Calculated properties

Measurements on Mg0.5Zn0.5O (alloy) find a band gap of 4.5 eV (film, metastable solid solution). With HSE06@PBE, we obtain for MgZnO2 [Cm] a theoretical band gap of 3.59 eV.